Computed values

trigonal In6N2As3Sb (P3m1, no. 156)
functional: PET-MAD-S 1.6 (machine-learned potential)
remark: without LO-TO splitting
top zone-centre optical mode: 524 cm⁻¹

trigonal ordered Mg0.25Cd0.5Zn0.25S (P3m1, no. 156), biaxial ε∥ = +0.5%, (0001) plane
functional: LDA
calculated E_gap: 1.3 eV